Computed values

r2SCAN meta-GGA gives Pt3CuB [R-3m] a first-neighbor distance r(Pt–B) of 2.14 Å and a first-neighbor distance r(Pt–Cu) of 2.76 Å.
r2SCAN meta-GGA gives CaNi6Ga4 [No. 187] a first-neighbor distance r(Ni–Ga) of 2.36 Å and a first-neighbor distance r(Ca–Ga) of 3.00 Å.
r2SCAN meta-GGA gives Ba2ZnSbO6 [No. 166] a first-neighbor distance r(Sb–O) of 1.94 Å, a first-neighbor distance r(Zn–O) of 2.00 Å and a first-neighbor distance r(Ba–O) of 2.91 Å.
r2SCAN meta-GGA predicts that Hf2Ni2GaSb [No. 122] has a first-neighbor distance r(Hf–Ni) of 2.53 Å, a first-neighbor distance r(Ni–Ga) of 2.58 Å and a first-neighbor distance r(Ni–Sb) of 2.58 Å.
r²SCAN+rVV10 predicts that Rb2ThBr2Cl4 [No. 139] has a first-neighbor distance r(Th–Cl) of 2.66 Å, a first-neighbor distance r(Th–Br) of 2.84 Å and a first-neighbor distance r(Rb–Br) of 3.72 Å.
r²SCAN+rVV10 gives KEuPSe4 [No. 11] a first-neighbor distance r(P–Se) of 2.20 Å, a first-neighbor distance r(Eu–Se) of 3.06 Å and a first-neighbor distance r(K–Se) of 3.36 Å.
r²SCAN+U+rVV10 predicts that PbMnO3 [No. 13] has a first-neighbor distance r(Mn–O) of 1.91 Å and a first-neighbor distance r(Pb–O) of 2.29 Å.
r2SCAN meta-GGA predicts that Zr3SiN [No. 63] has a first-neighbor distance r(Zr–N) of 2.25 Å and a first-neighbor distance r(Zr–Si) of 2.71 Å.
r2SCAN meta-GGA gives Mg6AgGa [No. 139] a first-neighbor distance r(Mg–Ag) of 2.87 Å, a first-neighbor distance r(Mg–Ga) of 2.87 Å and a dNN(Mg–Mg) of 3.17 Å.
r2SCAN meta-GGA gives Sc2AuSe [No. 63] a first-neighbor distance r(Sc–Se) of 2.73 Å and a first-neighbor distance r(Sc–Au) of 2.79 Å.
r2SCAN meta-GGA predicts that LaHfNi2Al4 [Amm2] has a first-neighbor distance r(Ni–Al) of 2.41 Å, a first-neighbor distance r(Hf–Ni) of 2.66 Å and a first-neighbor distance r(La–Ni) of 2.77 Å.
r²SCAN+U+rVV10 predicts that SrMnCl6 [C2/c] has a first-neighbor distance r(Mn–Cl) of 2.27 Å and a first-neighbor distance r(Sr–Cl) of 2.97 Å.
r2SCAN meta-GGA predicts that La2Rh [No. 166] has a first-neighbor distance r(La–Rh) of 2.88 Å.
r²SCAN+rVV10 gives B17H17S2 [No. 2] a first-neighbor distance r(B–H) of 1.18 Å, a dNN(B–B) of 1.71 Å and a first-neighbor distance r(B–S) of 1.86 Å.
r2SCAN meta-GGA predicts that Sr2ZnSbO6 [No. 14] has a first-neighbor distance r(Sb–O) of 1.97 Å, a first-neighbor distance r(Zn–O) of 2.05 Å and a first-neighbor distance r(Sr–O) of 2.55 Å.
r2SCAN meta-GGA gives HfRuPdGa [No. 119] a first-neighbor distance r(Hf–Pd) of 2.74 Å, a first-neighbor distance r(Hf–Ru) of 2.74 Å and a first-neighbor distance r(Ru–Ga) of 2.74 Å.
r2SCAN meta-GGA predicts that Rb2Ta(IO3)6 [No. 148] has a first-neighbor distance r(I–O) of 1.81 Å, a first-neighbor distance r(Ta–O) of 1.99 Å and a first-neighbor distance r(Rb–O) of 2.95 Å.
r2SCAN meta-GGA predicts that CaLa2Zn4Si4 [No. 71] has a dNN(Si–Si) of 2.35 Å, a first-neighbor distance r(Zn–Si) of 2.38 Å, a first-neighbor distance r(Ca–Zn) of 3.14 Å and a first-neighbor distance r(La–Si) of 3.22 Å.
r2SCAN meta-GGA predicts that Sr4ZnGa3 [Pmm2] has a first-neighbor distance r(Zn–Ga) of 2.51 Å, a dNN(Ga–Ga) of 2.62 Å, a first-neighbor distance r(Sr–Zn) of 3.26 Å and a first-neighbor distance r(Sr–Ga) of 3.29 Å.
r2SCAN meta-GGA predicts that La5IrGe2 [No. 62] has a first-neighbor distance r(La–Ir) of 2.77 Å and a first-neighbor distance r(La–Ge) of 3.17 Å.
r2SCAN meta-GGA gives IrPSe [No. 31] a first-neighbor distance r(Ir–P) of 2.34 Å and a first-neighbor distance r(P–Se) of 2.36 Å.
r²SCAN+U gives LiTi3O6 [No. 8] a first-neighbor distance r(Ti–O) of 1.83 Å and a first-neighbor distance r(Li–O) of 1.85 Å.
r²SCAN+rVV10 predicts that CsCdInTe3 [No. 15] has a first-neighbor distance r(In–Te) of 2.78 Å, a first-neighbor distance r(Cd–Te) of 2.81 Å and a first-neighbor distance r(Cs–Te) of 3.82 Å.
r2SCAN meta-GGA gives LiSr4Ag3 [No. 25] a first-neighbor distance r(Li–Ag) of 2.80 Å, a dNN(Ag–Ag) of 2.88 Å, a first-neighbor distance r(Sr–Ag) of 3.34 Å and a first-neighbor distance r(Li–Sr) of 3.37 Å.
r2SCAN meta-GGA predicts that LiRhTiO4 [No. 74] has a first-neighbor distance r(Ti–O) of 1.96 Å, a first-neighbor distance r(Li–O) of 1.97 Å and a first-neighbor distance r(Rh–O) of 2.05 Å.
r2SCAN meta-GGA gives Y6CO5 [No. 12] a first-neighbor distance r(Y–C) of 2.39 Å and a first-neighbor distance r(Y–O) of 2.41 Å.
r2SCAN meta-GGA predicts that Cs2NaNdF6 [No. 225] has a first-neighbor distance r(Nd–F) of 2.28 Å, a first-neighbor distance r(Na–F) of 2.31 Å and a first-neighbor distance r(Cs–F) of 3.25 Å.
r2SCAN meta-GGA gives YCuAu4Zn2 [No. 166] a first-neighbor distance r(Cu–Au) of 2.62 Å, a first-neighbor distance r(Au–Zn) of 2.64 Å and a first-neighbor distance r(Y–Au) of 3.01 Å.
r2SCAN meta-GGA gives Ra2CuPoO6 [I4/mmm] a first-neighbor distance r(Cu–O) of 1.98 Å, a first-neighbor distance r(Po–O) of 2.04 Å and a first-neighbor distance r(Ra–O) of 2.89 Å.
r2SCAN meta-GGA predicts that TiPtP [Pnma] has a first-neighbor distance r(Pt–P) of 2.34 Å and a first-neighbor distance r(Ti–P) of 2.47 Å.
r²SCAN+rVV10 predicts that In2SbP [No. 8] has a first-neighbor distance r(In–P) of 2.55 Å and a first-neighbor distance r(In–Sb) of 2.78 Å.
r²SCAN+rVV10 gives TlHBr [No. 71] a dNN(H–H) of 0.75 Å and a first-neighbor distance r(Tl–Br) of 3.07 Å.